Calculated properties

Formula & Symmetry & Case & Theory & Remark & Result \\
\hline
Na2Sb2TeSe3 & No. 6 & -2% equibiaxial strain in (001) & PBE+D3(BJ) & - & energy relative to the unstrained structure 5.234 meV/atom; mean in-plane stress (negative in compression) -1.603 GPa \\
arsenopyrite FeAsS & - & +2% biaxial strain in (100), no Poisson relaxation & GGA-PBEsol & doubtful & energy relative to the unstrained structure 14.44 meV/atom \\
ordered Hf0.25Zr0.75O2 & No. 25 & +1.5% biaxial strain in (010), no Poisson relaxation & SevenNet-l3i5 (machine-learned potential) & - & energy relative to the unstrained structure 5.177 meV/atom; mean in-plane stress (negative in compression) 4.532 GPa \\
WMoO6 & Amm2 & -2% biaxial strain in the (001) plane & revPBE & - & energy relative to the unstrained structure 9.390 meV/atom; mean in-plane stress (negative in compression) -5.027 GPa \\
InGa3AlSb5 & No. 44 & +2.4% equibiaxial strain in (001) & GGA-PBE & doubtful & energy relative to the unstrained structure 7.048 meV/atom \\
ordered Ge0.125Si0.875C & No. 156 & under +2.25% shear between [1-100] and [0001] & CHGNet 0.3.0 (machine-learned potential) & - & energy relative to the unstrained structure 0.738 meV/atom; shear stress component 1.070 GPa \\
In4Se3S & P3m1 & +0.75% biaxial strain in the (0001) plane & PET-MAD-S 1.6+D3(BJ) (machine-learned potential) & - & energy relative to the unstrained structure 0.881 meV/atom; mean in-plane stress (negative in compression) 0.644 GPa \\
CsKSnCl6 & No. 216 & -0.8% axial strain in the [001] direction & GGA-PBE & - & energy relative to the unstrained structure 0.064 meV/atom; σ (uniaxial, tension positive) -0.080 GPa \\
BaPb3 & No. 166 & under +2.25% shear between [0001] and [11-20] & PET-MAD-S 1.6 (machine-learned potential) & - & energy relative to the unstrained structure 0.793 meV/atom; shear stress component 0.324 GPa \\
Ta3WMo3 & No. 160 & -0.75% equibiaxial strain in (0001) & GGA-PBEsol & - & energy relative to the unstrained structure 2.325 meV/atom; mean in-plane stress (negative in compression) -2.726 GPa \\
Sc2TiSiO7 & No. 8 & -2.4% equibiaxial strain in (001) & PET-MAD-S 1.6 (machine-learned potential) & - & energy relative to the unstrained structure 10.72 meV/atom; mean in-plane stress (negative in compression) -6.012 GPa \\
Sr2ZrTiO6 & I4/m & +1% uniaxial strain along [001] & GGA-PBEsol & - & energy relative to the unstrained structure 1.101 meV/atom; σ (uniaxial, tension positive) 2.758 GPa \\
Al3PAs2 & No. 156 & +2.4% biaxial strain in (0001), no Poisson relaxation & PBE+D3(BJ) & - & energy relative to the unstrained structure 14.35 meV/atom; mean in-plane stress (negative in compression) 4.173 GPa \\
Bi2Se3O10 & No. 15 & -3.6% equibiaxial strain in (001) & PET-MAD-S 1.6 (machine-learned potential) & - & energy relative to the unstrained structure 9.139 meV/atom; mean in-plane stress (negative in compression) -2.970 GPa \\
InAlMgO4 & R3m & +4.5% shear strain between [11-20] and [0001] & MACE-MPA-0 (machine-learned potential) & - & energy relative to the unstrained structure 5.292 meV/atom; shear stress component 3.254 GPa \\
tetragonal WO3 & No. 129 & -1.5% equibiaxial strain in (110) & GGA-PBE & - & energy relative to the unstrained structure 9.779 meV/atom; mean in-plane stress (negative in compression) -7.235 GPa \\
CaF2-type NiSi2 & - & +1.2% axial strain in the [001] direction & GFN1-xTB (tight binding) & - & energy relative to the unstrained structure -0.237 meV/atom; σ (uniaxial, tension positive) -0.256 GPa \\
ordered Mg0.25Zn0.75O & No. 156 & -1% equibiaxial strain in (0001) & PET-OMat-S (machine-learned potential) & - & energy relative to the unstrained structure 1.632 meV/atom; mean in-plane stress (negative in compression) -2.097 GPa \\
SiGe5N8 & Pm & +1% biaxial strain in the (001) plane & SevenNet-l3i5 (machine-learned potential) & - & energy relative to the unstrained structure 2.364 meV/atom; mean in-plane stress (negative in compression) 3.090 GPa \\
orthorhombic ZnGeN2 & Pna21 & +1.2% biaxial strain in the (010) plane & SevenNet-0 (machine-learned potential) & - & energy relative to the unstrained structure 3.079 meV/atom; mean in-plane stress (negative in compression) 3.476 GPa \\
ZrMoN2 & No. 164 & +3% equibiaxial strain in (11-20) & PET-OMat-S (machine-learned potential) & - & energy relative to the unstrained structure 33.34 meV/atom; mean in-plane stress (negative in compression) 15.57 GPa \\
YBaCuFeO5 & No. 99 & -0.5% equibiaxial strain in (001) & PET-OMat-S (machine-learned potential) & - & energy relative to the unstrained structure 0.581 meV/atom; mean in-plane stress (negative in compression) -1.382 GPa \\
ZrNCl & - & two-dimensional crystal, +1.5% in-plane uniaxial strain perpendicular to the shortest lattice vector, other dimensions fixed & GGA-PBEsol & - & energy relative to the unstrained structure 1.710 meV/atom; uniaxial stress as force per unit width (positive for tension) 2.235 N/m \\
Cu4Al3 & No. 12 & -1% equibiaxial strain in (001) & PET-OMat-S (machine-learned potential) & - & energy relative to the unstrained structure 1.005 meV/atom; mean in-plane stress (negative in compression) -1.227 GPa \\
PtCu3 & C2/m & +6.75% shear strain between [100] and [010] & EAM (force field) & - & energy relative to the unstrained structure 6.453 meV/atom; shear stress component 2.608 GPa \\
MnFeNi6 & Fm-3m & -2.25% biaxial strain in the (001) plane & MEAM (force field) & - & energy relative to the unstrained structure 8.277 meV/atom; mean in-plane stress (negative in compression) -5.440 GPa \\
HgZnSSe & No. 160 & +3% equibiaxial strain in (0001) & r²SCAN & - & energy relative to the unstrained structure 13.87 meV/atom; mean in-plane stress (negative in compression) 2.978 GPa \\
Cu3V2Sb4 & No. 194 & -1.5% axial strain in the [1-100] direction & SevenNet-0 (machine-learned potential) & - & energy relative to the unstrained structure 1.259 meV/atom; σ (uniaxial, tension positive) -1.442 GPa \\
ordered Sb2Se0.75Te0.25 & No. 156 & -1.2% equibiaxial strain in (0001) & PET-OMat-S (machine-learned potential) & - & energy relative to the unstrained structure 1.928 meV/atom; mean in-plane stress (negative in compression) -0.857 GPa \\
ordered PbSn0.5Ge0.5 & No. 115 & [110] axis strained by -3%, remaining dimensions unchanged & PET-OMAD-S (machine-learned potential) & - & energy relative to the unstrained structure 4.993 meV/atom; σ (uniaxial, tension positive) -1.574 GPa \\
Rb2Pd3Se4 & No. 70 & -0.5% axial strain in the [010] direction & GGA-PBEsol & - & energy relative to the unstrained structure 0.094 meV/atom; σ (uniaxial, tension positive) -0.142 GPa \\
SbI3 & - & two-dimensional crystal, -1.6% equibiaxial in-plane strain & DFT-LDA & - & energy relative to the unstrained structure 2.403 meV/atom; average in-plane stress (tensile positive) -0.459 N/m \\